Computed values

compound; symmetry; theory; result
Y6MgTe8; Fm-3m; r²SCAN+rVV10; "closest Mg–Te contact distance 3.02 Å; closest Y–Te contact distance 3.06 Å"
TaNbC (tantalum niobium carbide); C2/m, #12; r²SCAN; "closest Ta–C contact distance 2.18 Å; closest Nb–C contact distance 2.20 Å"
intermetallic Y3Ni8Sn; R3m, #160; r²SCAN; "shortest Ni–Ni bond length 2.47 Å; closest Ni–Sn contact distance 2.82 Å; closest Y–Ni contact distance 2.86 Å"
Y4Ni3Si; Pmm2; r²SCAN; "shortest Ni–Ni bond length 2.43 Å; closest Ni–Si contact distance 2.44 Å; closest Y–Ni contact distance 2.89 Å"
intermetallic Ti3Pd7; C2/m, #12; r²SCAN; closest Ti–Pd contact distance 2.68 Å
PdHfTe2; P21/c; r²SCAN+rVV10; "closest Pd–Te contact distance 2.67 Å; closest Pd–Hf contact distance 2.79 Å"
Ta2WTe6; C2/m; r²SCAN+rVV10; "closest Ta–Te contact distance 2.65 Å; closest W–Te contact distance 2.80 Å"
intermetallic Zr6ZnIn5; Cmmm, #65; r²SCAN; "closest Zr–In contact distance 3.03 Å; closest Zr–Zn contact distance 3.06 Å; shortest In–In bond length 3.12 Å"
Cu2NiO4 (copper nickel oxide); I41/a, #88; r²SCAN+U; "closest Cu–O contact distance 1.83 Å; closest Ni–O contact distance 2.05 Å"
intermetallic Nb5Ru6In; P2/m, #10; r²SCAN; "closest Nb–Ru contact distance 2.69 Å; closest Ru–In contact distance 2.77 Å"
ErNiGe3 (erbium nickel germanide); Cmmm, #65; r²SCAN; "closest Ni–Ge contact distance 2.26 Å; closest Er–Ge contact distance 3.04 Å"
C15H20Cl2SiZr; P-1, #2; r²SCAN+rVV10; "closest C–H contact distance 1.08 Å; shortest C–C bond length 1.41 Å; closest Si–C contact distance 1.86 Å; closest Zr–Cl contact distance 2.43 Å"
intermetallic Sr3IrIn; Pmmn, #59; r²SCAN; "closest Ir–In contact distance 2.66 Å; closest Sr–Ir contact distance 3.01 Å"
intermetallic YPtAu; I4mm, #107; r²SCAN; "closest Y–Au contact distance 2.93 Å; closest Pt–Au contact distance 2.94 Å"
Cr2ZrTaO8; Cmmm; r²SCAN+U; "closest Cr–O contact distance 1.96 Å; closest Ta–O contact distance 1.97 Å; closest Zr–O contact distance 2.07 Å"
C9H13NO4; Cc, #9; r²SCAN+rVV10; "closest H–O contact distance 1.00 Å; closest H–N contact distance 1.02 Å; closest C–H contact distance 1.08 Å; closest C–O contact distance 1.27 Å; shortest C–C bond length 1.38 Å"
intermetallic Mg5Al9; R-3m, #166; r²SCAN; "shortest Al–Al bond length 2.63 Å; closest Mg–Al contact distance 2.74 Å; shortest Mg–Mg bond length 3.07 Å"
Ca3SnI8 (calcium tin iodide); R-3m, #166; r²SCAN+rVV10; "closest Ca–I contact distance 3.13 Å; closest Sn–I contact distance 3.18 Å"
Sr2PdScO6 (strontium palladium scandium oxide); P21/c, #14; r²SCAN; "closest Pd–O contact distance 1.96 Å; closest Sc–O contact distance 2.06 Å; closest Sr–O contact distance 2.56 Å"
Pd3Pt2Ag3; Immm; r²SCAN; "closest Pd–Ag contact distance 2.79 Å; shortest Pt–Pt bond length 2.79 Å"
Ba3Fe2Ta6O21; C2/c; r²SCAN+U; "closest Ta–O contact distance 1.85 Å; closest Fe–O contact distance 1.93 Å; closest Ba–O contact distance 2.75 Å"
Ag5SnSe5 (silver tin selenide); C2/m, #12; r²SCAN; "closest Ag–Se contact distance 2.59 Å; closest Sn–Se contact distance 2.72 Å"
Pd4CuGaAs (palladium copper gallium arsenide); P4/mmm, #123; r²SCAN; "closest Pd–As contact distance 2.54 Å; closest Pd–Cu contact distance 2.65 Å; closest Pd–Ga contact distance 2.65 Å"
C17H19Co; P21, #4; r²SCAN+rVV10; "closest C–H contact distance 1.08 Å; shortest C–C bond length 1.37 Å; closest Co–C contact distance 1.94 Å"
intermetallic Ca12MgZn6; Im-3, #204; r²SCAN; "shortest Zn–Zn bond length 2.51 Å; closest Ca–Zn contact distance 3.00 Å; closest Ca–Mg contact distance 3.71 Å"
Ba2Au3Ge (barium gold germanide); Pmm2, #25; r²SCAN; "closest Au–Ge contact distance 2.56 Å; shortest Au–Au bond length 2.84 Å; closest Ba–Au contact distance 3.39 Å; closest Ba–Ge contact distance 3.43 Å"
ZnRaP2O7; P-1, #2; r²SCAN; "closest P–O contact distance 1.49 Å; closest Zn–O contact distance 1.95 Å; closest Ra–O contact distance 2.81 Å"
RbLiMgB4H16; Aea2, #41; r²SCAN; "closest B–H contact distance 1.20 Å; closest Li–H contact distance 1.97 Å; closest Mg–H contact distance 1.99 Å; closest Rb–H contact distance 2.89 Å"
intermetallic SrPt5Al2; Immm, #71; r²SCAN; "closest Pt–Al contact distance 2.41 Å; closest Sr–Pt contact distance 3.28 Å"
Tl3Ce3NpSe8 (thallium cerium neptunium selenide); R-3m, #166; r²SCAN+rVV10; "closest Np–Se contact distance 2.85 Å; closest Ce–Se contact distance 2.96 Å; closest Tl–Se contact distance 3.31 Å"
YZnGe2 (yttrium zinc germanide); I4/mmm, #139; r²SCAN; "closest Zn–Ge contact distance 2.59 Å; shortest Ge–Ge bond length 2.83 Å; closest Y–Ge contact distance 2.98 Å"
Li2BeBr4; I-42m; r²SCAN+rVV10; "closest Be–Br contact distance 2.20 Å; closest Li–Br contact distance 2.53 Å"